Computed values

| Crystal | Space group | Theory | Remark | Formation energy [eV per atom] |
|---|---|---|---|---|
| GaAl2SbAs2 | I-4m2 | PBE | - | -0.32 |
| Mo3Ni | Pm-3m | PBEsol | - | 0.10 |
| ordered Ta0.5Nb0.5 | Pm-3m | PBEsol | - | 0.00 |
| Sr3LaBi2 | Immm | SevenNet-0 (machine-learned potential) | - | -0.76 |
| cubic Laves phase ZrV2 | - | PET-OMAD-S (machine-learned potential) | - | 0.05 |
| ordered Sc0.5In0.5N | R3m | LDA | doubtful: it includes the strain energy of another functional's geometry | -1.03 |
| TaTi3C4 | Pm-3m | PBE | - | -0.88 |
| PbSnSeTe | R3m | PET-OMAD-S (machine-learned potential) | - | -0.40 |
| defect chalcopyrite CdGa2Te4 | I-4 | PBE | - | -0.38 |
| LiLa3 | Pm-3m | PBEsol | - | 0.15 |
| Heusler ZrCu2Al | Fm-3m | PW91 | - | -0.37 |
| KLi2Sb | Fm-3m | PBEsol | - | -0.52 |
| ScAg2Mg | Fm-3m | PBEsol | - | -0.30 |
| Sr4Se3O | Pm-3m | PBEsol | - | -2.04 |
| AuInSb | P4/nmm | PBEsol | - | -0.10 |
| ordered Ta0.5Nb0.5N | P-6m2 | PBEsol | - | -1.33 |